DFT results

HgCoC4N4S4 (I-4); HSE; calculated largest Eg near the Fermi energy: 3.381 eV; calculated HOMO-LUMO gap: 3.381 eV; largest single-site spin moment (m_max): 2.662 μB
Mg2InPN4 (Pmn2_1), Hg_In, 1 in 8; r²SCAN; calculated largest Eg near the Fermi energy: 1.843 eV; calculated HOMO-LUMO gap: 0.077 eV